Calculated properties

MACE-MPA-0 (machine-learned potential) predicts that CaAg5 in P6/mmm has a Voigt–Reuss–Hill shear modulus of 25.77 GPa, a VRH Young's modulus of 67.42 GPa, a C11 of 88.28 GPa, a C12 of 38.89 GPa, a C13 of 40.04 GPa and a C33 of 117.0 GPa.
PBE predicts that rock-salt RbF in Fm-3m, No. 225 has a Voigt–Reuss–Hill shear modulus of 12.84 GPa, a VRH Young's modulus of 32.89 GPa, a C11 of 50.10 GPa, a C12 of 12.49 GPa and a C44 of 9.90 GPa. In the lab, it shows a shear modulus of 12.84 GPa (NaCl structure, polycrystal, 298 K, Voigt-Reuss-Hill average of single-crystal constants, from single-crystal elastic constants), a Young's modulus of 33.35 GPa (NaCl structure, polycrystal, 298 K, Voigt-Reuss-Hill average of single-crystal constants, from single-crystal elastic constants), a C11 of 55.2 GPa (NaCl type, single crystal, 298 K), a C12 of 13.95 GPa (300 K) and a C44 of 9.1 GPa (rock salt, single crystal).
MACE-MPA-0 (machine-learned potential) predicts that ordered PdNiGe0.5Si1.5 in Pm, No. 6 has a Voigt–Reuss–Hill shear modulus of 63.83 GPa, a VRH Young's modulus of 167.6 GPa, a Poisson's ratio νH in the Hill approximation of 0.312, a longitudinal sound speed in the polycrystalline material of 5.640 km/s, a vt (polycrystal) of 2.946 km/s and a θD from elastic constants of 409.6 K.
PBE gives K2Sn2PSb in P3m1 a Voigt–Reuss–Hill shear modulus of 14.46 GPa, a VRH Young's modulus of 36.03 GPa, a C11 of 48.09 GPa, a C12 of 14.37 GPa and a C13 of 13.89 GPa.